bare Cu(111) versus methylated amorphous SiO2 (a model of SiOCH), with 2.8 Si-CH3 and 1.4 OH per nm², initial uptake of (cyclopentadienyl)trimethoxohafnium with no inhibitor, precursor at 10 Pa by transition-state theory on rev-vdW-DF2//r²SCAN+rVV10 (no better than guessing on published processes) (remark: this method missed its lab check on sticking probabilities; first steps on ideal surfaces, not a film's selectivity; one patch of a glass that a learned potential made; the limits are for a further step that takes 1 s or no time; the slab may have a lower form; this approach missed its lab check on selectivity) -> minimum log10 ratio of the uptake rate on Cu(111) to that on SiOCH at 150 °C -7.1, minimum log10 ratio of the uptake rate on Cu(111) to that on SiOCH at 250 °C -7.8, minimum log10 ratio of the uptake rate on Cu(111) to that on SiOCH at 350 °C -8.1, upper bound of log_10(r_Cu(111)/r_SiOCH), r = uptake rate, at 150 °C -6.0, upper bound of log_10(r_Cu(111)/r_SiOCH), r = uptake rate, at 250 °C -4.7, upper bound of log_10(r_Cu(111)/r_SiOCH), r = uptake rate, at 350 °C -3.9